Q: What does r2SCAN meta-GGA give for Ta2Ti3C2N3 (P3m1, #156)?
A: The computed band-gap energy is 0.0 eV.

Q: What does r2SCAN meta-GGA give for Pt4AgTiCu4 (Pmmm)?
A: The lattice constant a is 2.822 Å, the unit-cell edge length b is 3.568 Å, the c is 13.91 Å, the calculated density is 14.12 g/cm3, the average nearest-neighbor distance ⟨dNN⟩ is 2.653 Å and the minimum first-shell coordination distance d_min of Pt is 2.630 Å.